DFT results

Formula & Space group & Case & Theory & Remark & Result \\
\hline
CrF$_{6}$K & No. 148 & - & r²SCAN+U & the magnetic order is undecided & net moment 0.12 μB/atom \\
AsCsEuTe$_{3}$(100) & No. 14 & - & r²SCAN+rVV10 & - & ionization energy 2.53 eV \\
As$_{2}$BaP & No. 12 & - & r²SCAN+rVV10 & - & shear modulus 25 GPa; Young's modulus 62 GPa \\
Heusler GaNi$_{2}$V & - & interstitial fluorine atom (F$_\text{i}$) & r2SCAN & with the framework broken & binding energy of one added F atom 0.39 eV \\
LuN$_{2}$Zr & No. 166 & - & r2SCAN & - & net moment 0.00 μB/atom \\
Ca$_{4}$H$_{14}$Mg$_{3}$(21$\bar{3}$1) & No. 189 & - & r2SCAN & - & surface energy 0.70 J/m2 \\
K2ZnGeSe4 & I-42m & - & HSE06 & - & theoretical band gap 2.62 eV \\
Y2GeS & R-3m & - & r2SCAN & - & net moment 0.00 μB/atom \\
LaPdSr & No. 63 & - & r²SCAN+rVV10 & - & volume 34.5 Å³/atom \\
Hf3SiC2 & P63/mmc & (10-10) surface & r2SCAN & - & adsorption energy of CO by r2SCAN -1.82 eV \\
Be$_{3}$O$_{4}$Sr(10$\bar{1}$0) & No. 190 & - & the study of adsorption in HSE06+D4 (starting from r²SCAN's structures) & - & adsorption energy of F by HSE06+D4 1.365 eV \\
GeNiO$_{6}$Te & No. 102 & - & r²SCAN+U & - & density 6.38 g/cm³; energy above competing phases -5 meV/atom \\